With r2SCAN, we obtain for the (110) La3B2N4 surface (space group Immm, #71) a work function of 2.18 eV.
Calculations on the (111) Hf2TcGa2 surface (space group P4/mbm, #127) with r2SCAN yield a work function of 4.21 eV.
Calculations on the (201) surface of L10 FePd (space group P4/mmm) with r2SCAN yield a work function of 4.36 eV.
With r²SCAN+rVV10, we obtain for the (20-1) surface of Pb5Bi4 (space group C2/m) a work function of 3.91 eV.
Calculations on the (21-31) surface of La2Rh3Cu (space group R-3m) with r2SCAN yield a work function of 3.08 eV.
Calculations on the (001) Sc2Tc surface (space group I4/mmm, #139) with r2SCAN yield a work function of 3.03 eV.
Calculations on the (010) MgCoSi2 surface (space group Cmcm, #63) (spin-paired calculation) with r2SCAN yield a work function of 3.59 eV.
Calculations on the (131) Sc3PN surface (space group Cmcm, #63) with r²SCAN+rVV10 yield a work function of 3.15 eV.
Calculations on the (015) Y2TiN surface (space group Immm, #71) with r2SCAN yield a work function of 3.47 eV.
Calculations on the (11-24) surface of LaNiSb (space group P63/mmc) (no spin) with r2SCAN yield a work function of 3.12 eV.
Calculations on the (10-1) Zr2CuSi2 surface (space group C2/m, #12) with r2SCAN yield a work function of 3.81 eV.
With RPBE, we obtain for the (010) BiGa2Te3 surface (space group Immm, #71) a work function of 4.48 eV.
Calculations on the (110) Sc5Si4 surface (space group P41212, #92) with r2SCAN yield a work function of 3.20 eV.
Calculations on the (10-13) C40 TaSi2 surface with r2SCAN yield a work function of 4.73 eV. Experiment gives TaSi2 (P6222) a work function of 4.71 eV (298 K).
With r2SCAN, we obtain for the (201) orthorhombic MnCoGe surface a work function of 4.42 eV.
Calculations on the (102) ScPd2Au surface (space group Pmmn, #59) with r²SCAN+rVV10 yield a work function of 4.32 eV.